Calculated properties

| Compound | Space group | System | experimental value | Theory | Remark | Result |
|---|---|---|---|---|---|---|
| Ge4SSe3 | Pm | - | - | vdW-DF2 | doubtful | hole effective mass (harmonic mean over directions) 0.785 m_e |
| ScBCO | - | sheet, on the lattice of InBCO | - | PBEsol | - | hole effective mass (harmonic mean over directions) 0.395 m_e |
| rhombohedral In5PAs4 | R3m | - | - | r2SCAN+D3(BJ) | doubtful: the gap is so narrow that the bands may be inverted | hole effective mass (harmonic mean over directions) 0.057 m_e |
| orthorhombic B3NAs2 | Imm2 | - | - | WC | doubtful: the gap is so narrow that the bands may be inverted | hole effective mass (harmonic mean over directions) 0.252 m_e |
| MgCd5S3Se3 | P3m1 | - | - | PBE | - | hole effective mass (harmonic mean over directions) 0.301 m_e |
| 15R-silicon carbide | - | +2.4% biaxial strain in the (0001) plane, other dimensions held | SiC (6H, P63mc): hole mass = 1 m_e (p-type, Hall measurements) | revTPSS | - | hole effective mass (harmonic mean over directions) 0.511 m_e; strain energy 21.07 meV/atom; average in-plane normal stress (+ tensile, − compressive) 13.19 GPa |
| orthorhombic CuScSiO4 | I2_12_12_1 | at 3 GPa | - | TPSS | - | hole effective mass (harmonic mean over directions) 3.173 m_e |
| hexagonal lanthanum oxysulfide | - | - | - | PBEsol | - | hole effective mass (harmonic mean over directions) 1.546 m_e |
| orthorhombic GaAl2Sb3 | Imm2 | +2.25% uniaxial strain along [010], other dimensions held | - | PBEsol | - | hole effective mass (harmonic mean over directions) 0.138 m_e; strain energy 4.233 meV/atom; stress along the uniaxial loading direction (positive for tension) 2.080 GPa |
| tetragonal ScAlN2 | P4/mmm | +4.5% shear strain between [100] and [001] | - | optB86b-vdW | - | hole effective mass (harmonic mean over directions) 0.323 m_e; strain energy 12.76 meV/atom; τ 9.019 GPa |
| orthorhombic Ti3ZrO8 | Pmm2 | - | - | r2SCAN+rVV10 | - | hole effective mass (harmonic mean over directions) 1.483 m_e |
| BAlAsN | P3m1 | - | - | PBEsol | - | hole effective mass (harmonic mean over directions) 0.315 m_e; modulus of rigidity (Hill average) 102.1 GPa; VRH-averaged elastic modulus E 250.5 GPa; c11 335.1 GPa; c12 78.07 GPa |
| KBiCl4 | - | two-dimensional structure | - | RPBE+D3 | - | hole effective mass (harmonic mean over directions) 4.716 m_e |
| CdZn5Te6 | C222 | - | - | GLLB-SC | - | hole effective mass (harmonic mean over directions) 0.275 m_e |
| rhombohedral ScInN2 | R-3m | - | - | LDA | - | hole effective mass (harmonic mean over directions) 0.406 m_e |
| zinc-blende germanium carbide | - | -2.25% biaxial strain in the (110) plane, other dimensions held | - | WC | - | hole effective mass (harmonic mean over directions) 0.351 m_e; strain energy 18.00 meV/atom; average in-plane normal stress (+ tensile, − compressive) -11.37 GPa |
| La2ScAlO6 | P4/mmm | - | - | PBEsol | - | hole effective mass (harmonic mean over directions) 0.754 m_e |
| tetragonal Sr2HfZrO6 | P4/mmm | - | - | r2SCAN | doubtful | hole effective mass (harmonic mean over directions) 1.299 m_e |
| tetragonal LaTeCl | P4/nmm | -1.2% uniaxial strain along [110] | - | r2SCAN | - | hole effective mass (harmonic mean over directions) 0.815 m_e; strain energy 1.330 meV/atom; stress along the uniaxial loading direction (positive for tension) -1.195 GPa |
| orthorhombic GeSnO3 | Amm2 | - | - | LDA | - | hole effective mass (harmonic mean over directions) 1.747 m_e |
| Ba2InNbO6 | P4/mmm | +1% biaxial strain in the (001) plane | - | revPBE | doubtful | hole effective mass (harmonic mean over directions) 0.677 m_e |
| Sn5Ge3O8 | Imm2 | +1.5% biaxial strain in the (001) plane | - | rVV10 | doubtful | hole effective mass (harmonic mean over directions) 1.504 m_e |
| monoclinic CdZn2SeTe2 | Cm | -1.2% biaxial strain in the (010) plane | - | r2SCAN | - | hole effective mass (harmonic mean over directions) 0.242 m_e; strain energy 2.416 meV/atom; average in-plane normal stress (+ tensile, − compressive) -1.138 GPa |
| ZrWO5 | Pm | +1% biaxial strain in the (001) plane | - | PBEsol | - | hole effective mass (harmonic mean over directions) 2.038 m_e; strain energy 2.319 meV/atom; average in-plane normal stress (+ tensile, − compressive) 3.042 GPa |